4-atom rhenium cluster supported on bare β-Si3N4(0001), most stable 3D or vertical isomer
functional: r²SCAN+rVV10
remark: the surface is metastable, as it has a lower form
min. d(Re–Re), intracluster: 2.36 angstrom
shortest distance to a surface N atom: 1.97 angstrom
cluster charge by Bader (QTAIM) partitioning: 1.13 e
cluster net spin magnetic moment from Hirshfeld analysis: 1.9 Bohr magnetons
metal–support adhesion energy of the whole cluster, with the free cluster held in its adsorbed shape (positive if bound): 14.75 eV

4-atom Re cluster on the Pt(111) surface, most stable 3D or vertical isomer
functional: r²SCAN+rVV10
remark: the program warned about an electronic state
min. d(Re–Re), intracluster: 2.38 angstrom
shortest distance to a surface Pt atom: 2.53 angstrom
cluster charge by Bader (QTAIM) partitioning: 1.50 e
cluster net spin magnetic moment from Hirshfeld analysis: 1.7 Bohr magnetons
metal–support adhesion energy of the whole cluster, with the free cluster held in its adsorbed shape (positive if bound): 13.30 eV

Re_6/α-cristobalite SiO2(101), F coverage 4.9 per nm², most stable 3D or vertical isomer
functional: r²SCAN+rVV10
min. d(Re–Re), intracluster: 2.40 angstrom
shortest distance to a surface O atom: 2.30 angstrom
cluster charge by Bader (QTAIM) partitioning: 0.13 e
cluster net spin magnetic moment from Hirshfeld analysis: 2.0 Bohr magnetons
metal–support adhesion energy of the whole cluster, with the free cluster held in its adsorbed shape (positive if bound): 1.56 eV

a 3-atom Re cluster on bare GaAs(110), lowest flat-lying form
functional: r²SCAN+rVV10
remark: may include a change of the surface itself; the flat form isn't level
min. d(Re–Re), intracluster: 2.33 angstrom
shortest distance to a surface Ga atom: 2.57 angstrom
cluster charge by Bader (QTAIM) partitioning: 0.46 e
cluster net spin magnetic moment from Hirshfeld analysis: 0.9 Bohr magnetons
metal–support adhesion energy of the whole cluster, with the free cluster held in its adsorbed shape (positive if bound): 7.74 eV